First-principles data

Compound & Space group & Method & Volume [Å³/atom] \\
\hline
Al2Nb & Cmmm & AM05 & 15.9 \\
CrMo2VO6 & R3 & DFT (PBEsol) & 9.6 \\